Calculated properties

When the reaction Hf(OtBu)4 → Hf(OtBu)3* + OtBu* (Hf(OtBu)4 = tetrakis(tert-butoxo)hafnium) on amorphous Al2O3 with 7.2 F per nm² (2.22 nm² cell, gas at 10 Pa) is calculated with transition-state theory on r2SCAN+rVV10 (remark: this method missed its lab check on sticking probabilities; a higher saddle may lie on the way; an unconfirmed saddle; one patch of a glass that a learned potential made; the slab has a lower form; with estimated vibrations), the log10(k_−1/s⁻¹) for the reverse step at 250 °C is -1.2 and the log10 of the reactive sticking probability at 250 °C is 0.0.
When the reaction C2H5O* + H2O → EtOH + OH* at a full inhibitor layer of ethanol (bound by EtOH + OH* → C2H5O* + H2O; 5.7 per nm²) on w-CoO(0001) with a bridging OH density of 5.7 × 10¹⁴ cm⁻² (Co native oxide model) (lateral cell area 1.40 nm², under 10 Pa of gas) is calculated with transition-state theory on optB88-vdW//r2SCAN+rVV10 (remark: r2SCAN+rVV10 missed its lab check on layers' densities and losses; the reference surface relaxed to a lower form; this method nearly closes the oxide's gap), the log10(k_−1/s⁻¹) for the reverse step at 250 °C is 10.6, the kB T² d ln k_des/dT for the gaseous product at 250 °C is 0.66 eV, the log10 k_des (k_des in s⁻¹) for the gaseous product at 250 °C is 11.1 and the log10 of the reactive sticking probability at 250 °C is -2.8.
When the reaction [C4H9S]* + MoCl5 → Cl* + [C4H9S]MoCl4 at a full inhibitor layer of butanethiol (bound by BuSH → C4H9S* + ½ H2; 6.1 per nm²) on bare Co(0001) surface (lateral cell area 1.47 nm², under 10 Pa of gas) is calculated with transition-state theory on r2SCAN+rVV10 (remark: not checked against measurements; a higher saddle may lie on the way; an inhibitor lifts off the surface, over an unknown barrier; from a constrained structure, not a true saddle; includes a rearrangement of the surface; the top may be a constrained point on the way into the layer; with estimated vibrations), the log10(k_−1/s⁻¹) for the reverse step at 400 °C is -0.5 and the log10 of the reactive sticking probability at 400 °C is -12.7.
We ran transition-state theory on rev-vdW-DF2//r2SCAN+rVV10 on the reaction C8H18O3P* + H2 → OctPO3H2 + H* at a full inhibitor layer of octylphosphonic acid (bound by OctPO3H2 + NH2* → PC8H18O3* + NH3; 4.3 per nm²) on amorphous Si₃N₄, surface groups: 4.3 NH₂/nm² + 4.3 NH/nm² (lateral cell area 1.16 nm², under 10 Pa of gas) (remark: r2SCAN+rVV10 missed its lab check on layers' densities and losses; its edge-sharing tetrahedra may be unusually reactive; one patch of a glass that a learned potential made; the slab has a lower form) and found that its log10(k_−1/s⁻¹) for the reverse step at 250 °C is -0.7, its kB T² d ln k_des/dT for the gaseous product at 250 °C is 2.01 eV, its log10 k_des (k_des in s⁻¹) for the gaseous product at 250 °C is 1.5 and its log10 of the reactive sticking probability at 250 °C is -26.4.
We ran transition-state theory on optB88-vdW//r2SCAN+rVV10 on the reaction Ru(EtCp)* + H2 → RuH(EtCp)* + H* (with that H on an atom that held the fragment) on hydroxylated monoclinic ZrO2(-111), with 4.5 bridging OH per nm², carrying the product of O-H* + Ru(EtCp)(dmpd) → O-Ru(EtCp)* + Hdmpd (lateral cell area 1.33 nm², under 10 Pa of gas) (remark: not checked against measurements; a barrierless path may exist; the reference surface relaxed to a lower form; the surface rearranged as it relaxed; with estimated vibrations) and found that its log10(k_−1/s⁻¹) for the reverse step at 250 °C is 4.9.
We ran transition-state theory on rev-vdW-DF2//r2SCAN+rVV10 on the reaction [C2H5S]* + Ru(tmm)(CO)3 → [C2H5S]Ru(tmm)(CO)2* + CO (Ru(tmm)(CO)3 = tricarbonyl(trimethylenemethane)ruthenium) at a full inhibitor layer of diethyl disulfide (bound by Et2S2 → 2 C2H5S*; 2.8 per nm²), less one molecule per cell, on bare TiN(100) surface (lateral cell area 1.78 nm², under 10 Pa of gas) (remark: not checked against measurements; a higher saddle may lie on the way; from a constrained structure, not a true saddle; other bonds change too; with estimated vibrations) and found that its log10(k_−1/s⁻¹) for the reverse step at 250 °C is -3.0.
When the reaction MoCl5 → MoCl4* + Cl* at a full inhibitor layer of C6H6 (bound by C6H6 → C6H5* + ½ H2; 2.7 per nm²) on bare W(110) surface (lateral cell area 1.48 nm², under 10 Pa of gas) is calculated with transition-state theory on optB88-vdW//r2SCAN+rVV10 (remark: not checked against measurements; each molecule is taken to wait as the bound ion; from a constrained structure, not a true saddle; the inhibitors move aside, over an unknown barrier; the rate leaves out the wait in a deeper state, so may be far too fast; the top may be a constrained point on the way into the layer; the top may be too high; with estimated vibrations), the log10(k_−1/s⁻¹) for the reverse step at 400 °C is -2.2.
We ran transition-state theory on optB88-vdW//r2SCAN+rVV10 on the reaction [C6H6N]* + Hf(OiPr)4 → OiPr* + [C6H6N]Hf(OiPr)3 (Hf(OiPr)4 = tetraisopropoxohafnium) at a full inhibitor layer of aniline (bound by aniline + OH* → C6H6N* + H2O; 4.2 per nm²) on amorphous HfO₂ surface bearing 6.7 OH groups per nm² (lateral cell area 1.19 nm², under 10 Pa of gas) (remark: not checked against measurements; from a constrained structure, not a true saddle; one patch of a glass that a learned potential made; with estimated vibrations) and found that its log10(k_−1/s⁻¹) for the reverse step at 250 °C is 2.4 and its log10 of the reactive sticking probability at 250 °C is -12.7.